{"compound": "rhombohedral InSbSe3", "space_group": "R3m, no. 160", "system": "ultrathin sheet, 1L", "method": "PBE+D3(BJ)", "average nearest-neighbor distance ⟨d_NN⟩ [angstrom]": 2.766, "vertical height h between the lowest and highest atoms [angstrom]": 6.590, "unit-cell parameter a [angstrom]": 3.992}
{"compound": "orthorhombic Al2InP2As", "space_group": "Imm2, no. 44", "system": "(100) slab, 6.0 Å thin film", "method": "GGA-PBEsol", "average nearest-neighbor distance ⟨d_NN⟩ [angstrom]": 2.394, "slab thickness d between the centres of the outermost atoms [angstrom]": 4.718, "separation of the closest pair of atoms [angstrom]": 2.327}
{"compound": "tetragonal Ta2MgO6", "space_group": "P4_2/mnm, no. 136", "system": "(001) slab, 18.4 Å thin film", "method": "GGA-PBEsol", "average nearest-neighbor distance ⟨d_NN⟩ [angstrom]": 1.940, "slab thickness d between the centres of the outermost atoms [angstrom]": 17.66, "separation of the closest pair of atoms [angstrom]": 1.852}
{"compound": "monoclinic Sc2O3", "system": "(100) slab, 17.2 Å thin film", "method": "GGA-PBEsol", "average nearest-neighbor distance ⟨d_NN⟩ [angstrom]": 2.054, "slab thickness d between the centres of the outermost atoms [angstrom]": 16.20, "separation of the closest pair of atoms [angstrom]": 2.001}
{"compound": "tetragonal V3B2", "space_group": "P4/mbm, no. 127", "system": "(100) slab, 11.5 Å thin film", "method": "GGA-PBE", "average nearest-neighbor distance ⟨d_NN⟩ [angstrom]": 2.047, "slab thickness d between the centres of the outermost atoms [angstrom]": 10.33, "separation of the closest pair of atoms [angstrom]": 1.726}
{"compound": "orthorhombic NiCoB2", "space_group": "Amm2, no. 38", "system": "(010) slab, 5.8 Å thin film", "method": "GGA-PBE", "average nearest-neighbor distance ⟨d_NN⟩ [angstrom]": 1.909, "slab thickness d between the centres of the outermost atoms [angstrom]": 4.261, "separation of the closest pair of atoms [angstrom]": 1.732}
{"compound": "alpha-WB", "space_group": "I41/amd", "system": "(110) surface, 5.5 Å film", "method": "DFT-LDA", "average nearest-neighbor distance ⟨d_NN⟩ [angstrom]": 2.047, "slab thickness d between the centres of the outermost atoms [angstrom]": 4.427, "separation of the closest pair of atoms [angstrom]": 1.805}
{"compound": "monoclinic SnTiSSe3", "space_group": "Pm, no. 6", "system": "ultrathin sheet, 1L", "method": "r²SCAN+D3(BJ)", "average nearest-neighbor distance ⟨d_NN⟩ [angstrom]": 2.532, "vertical height h between the lowest and highest atoms [angstrom]": 3.120, "unit-cell parameter a [angstrom]": 3.597, "lattice constant b [angstrom]": 6.483}